Q: What does PBE+D3(BJ) give for a neutral vacant Sn site (Va<sub>Sn</sub>) in SnTiSe<sub>4</sub> [P-3m1] (24-atom cell)?
A: The average displacement of first-nearest-neighbor atoms away from the defect site is -0.235 Å and the maximum displacement of a host atom from its unrelaxed position is 1.271 Å.

Task: estimate the PBE result for the (100) surface of PtCu2 [C2/m] (15.8 Å film).
Answer: WF 4.90 eV

Q: What does LDA give for a neutral vacant Sb site (Va<sub>Sb</sub>) (next to 1 Al and 3 Ga) in Al<sub>2</sub>GaSb<sub>3</sub> [P3m1] (24-atom cell, from the pure elements) (remark: doubtful: it includes the strain energy of another functional's geometry)?
A: The formation enthalpy is 3.24 eV.

Task: estimate the PBE result for the (010) surface of MgSb2 [P21/m] (8.1 Å film).
Answer: DOS within ~0.2 eV of E<sub>F</sub> 0.301 states/eV per atom